First-principles data

We ran r²SCAN on Ca₂Pd₃Al (space group R-3m) and found that its r2SCAN resistivity of a square wire of width 8 nm at room temperature is 21.7 μΩ·cm.